First-principles data

r2SCAN gives CoNiAs (P4/nmm) a reflectance (450 nm) of 50 %, a reflectance (550 nm) of 54 %, a reflectance (633 nm) of 58 % and a reflectance (650 nm) of 58 %.